Compound; System; Method; Remark; Arrhenius activation energy of desorption of the gaseous product (250 °C) [eV]; Log10 of the rate constant of desorption of the gaseous product in s⁻¹ (250 °C)
amorphous HfO2 with 6.7 OH per nm²; "reaction [C6H6N]* + Hf(OiPr)4 → OiPr* + [C6H6N]Hf(OiPr)3 (Hf(OiPr)4 = tetraisopropoxohafnium) at a full inhibitor layer of aniline (bound by aniline + OH* → C6H6N* + H2O; 4.2 per nm²), 1.19 nm² cell, gas at 10 Pa"; transition-state theory on HSE06-D3(BJ)//r²SCAN+rVV10; "not checked against measurements; one patch of a glass that a learned potential made; the separated products may be too high; with estimated vibrations"; 1.07; 10.0
amorphous SiO2 with 4.1 OH/nm²; "reaction C4H7O2* + H2O → nPrCOOH + OH* at a full inhibitor layer of butanoic acid (bound by nPrCOOH + OH* → C4H7O2* + H2O; 3.4 per nm²), 1.45 nm² surface unit cell, gas-phase pressure of 10 Pa"; transition-state theory on rev-vdW-DF2//r²SCAN+rVV10; "r2SCAN+rVV10 missed its lab check on layers' densities and losses; one patch of a glass that a learned potential made; the slab has a lower form"; 0.97; 9.7